We ran PBEsol on P diffusion along the coincidence interface of Ru(0001) with O-terminated α-quartz SiO2(0001) (matched at 13:4 surface cells, rotated by 13.9°, SiO2 strained by -0.9% and -0.9%) (remark: the same calculation in r2SCAN missed its lab check; an idealized interface) and found that its migration energy of the P–vacancy pair on Ru sites along [2-1-10] is 2.71 eV, its migration energy of the P–vacancy pair on Ru sites along [01-10] is 2.71 eV, its migration energy of the P interstitial or interstitialcy along [2-1-10] is 2.59 eV and its migration energy of the P interstitial or interstitialcy along [01-10] is 2.59 eV.